DFT results

wurtzite CdSe (P63mc), carriers: holes | full matrix elements in PBEsol, on HSE06's bands | μp (full-matrix-element calculation): 44 cm²/Vs